Calculated properties

compound	system	theory	remark	mean internuclear distance r of the bonds taking part in the stretch [Å]	Cartesian interatomic force constant along the bond [eV/Å²]
alpha-cristobalite SiO$_2$ (101) surface carrying 4.9 × 10¹⁴ single silanols/cm²	band of the Hf-S stretch of SH bonded to Hf (mixed with the torsion of SH bonded to Hf; one mode per cell) at the reacting site after the step O-HfBr3* + H2S → O-HfBr2(SH)* + HBr (earlier: HfBr4 binds at O-H and loses Br as HBr), supercell cross-section 1.6 nm²	r2SCAN+rVV10	the product may have lower forms	2.472	9.8